{"formula": "In3GaAl2N6", "sg": "P3m1", "case": "-1.2% biaxial strain in the (0001) plane", "xc": "optPBE-vdW", "energy relative to the unstrained structure [meV atom⁻¹]": 3.779, "mean biaxial stress (tension positive) [GPa]": -3.657}
{"formula": "Sn5S2Se2Te", "sg": "R3m", "case": "+2.4% biaxial strain in the (10-10) plane, other dimensions held", "xc": "r²SCAN", "remark": "doubtful: the cells may differ in a second way, such as a distortion that only some of them made, so their differences needn't come from the stated change", "energy relative to the unstrained structure [meV atom⁻¹]": 7.107}
{"formula": "InS", "sg": "R-3m", "case": "+4.5% shear strain between [11-20] and [0001]", "xc": "r2SCAN+D3(BJ)", "energy relative to the unstrained structure [meV atom⁻¹]": 1.735, "τ [GPa]": 0.460}
{"formula": "Ga3AlAs2Sb2", "sg": "R3m", "case": "+2% uniaxial strain along [1-100]", "xc": "GAM", "energy relative to the unstrained structure [meV atom⁻¹]": 2.363, "longitudinal stress in uniaxial tension (+) or compression (−) [GPa]": 1.486}
{"formula": "RbKLi2Se2", "sg": "P4mm", "case": "+3% biaxial strain in the (110) plane, other dimensions held", "xc": "r²SCAN", "energy relative to the unstrained structure [meV atom⁻¹]": 7.838, "mean biaxial stress (tension positive) [GPa]": 1.492}
{"formula": "HgZnSTe", "sg": "I212121", "case": "+1.5% uniaxial strain along [001]", "xc": "GGA-PBEsol", "energy relative to the unstrained structure [meV atom⁻¹]": 0.626, "longitudinal stress in uniaxial tension (+) or compression (−) [GPa]": 0.519}
{"formula": "Al3N2P", "sg": "Imm2", "case": "+1.6% biaxial strain in the (001) plane, other dimensions held", "xc": "r²SCAN", "energy relative to the unstrained structure [meV atom⁻¹]": 6.918, "mean biaxial stress (tension positive) [GPa]": 5.259}
{"formula": "CsKBe2Br6", "sg": "Cm", "case": "+1.5% biaxial strain in the (100) plane, other dimensions held", "xc": "PBEsol+D3(BJ)", "energy relative to the unstrained structure [meV atom⁻¹]": 1.962, "mean biaxial stress (tension positive) [GPa]": 0.727}
{"formula": "Cs3F2Br", "sg": "P-3m1", "case": "-1.5% biaxial strain in the (10-10) plane", "xc": "PET-OMat-S (machine-learned potential)", "energy relative to the unstrained structure [meV atom⁻¹]": 1.353, "mean biaxial stress (tension positive) [GPa]": -0.394}
{"formula": "Cu3AgCl4", "sg": "I-42m", "case": "+1.6% biaxial strain in the (001) plane", "xc": "r2SCAN+D4", "energy relative to the unstrained structure [meV atom⁻¹]": 0.550, "mean biaxial stress (tension positive) [GPa]": 0.274}
{"formula": "LuCo2Ge2", "sg": "I4/mmm", "case": "-1.5% uniaxial strain along [001]", "xc": "MACE-MPA-0 (machine-learned potential)", "energy relative to the unstrained structure [meV atom⁻¹]": 1.428, "longitudinal stress in uniaxial tension (+) or compression (−) [GPa]": -1.969}
{"formula": "selenium monosulfide (SeS)", "sg": "P1", "case": "-1.5% biaxial strain in the (010) plane", "xc": "r2SCAN+D3(BJ)", "remark": "doubtful: it relaxed to a cell whose proportions differ from the given one's by over 8%", "energy relative to the unstrained structure [meV atom⁻¹]": 2.064, "mean biaxial stress (tension positive) [GPa]": -0.846}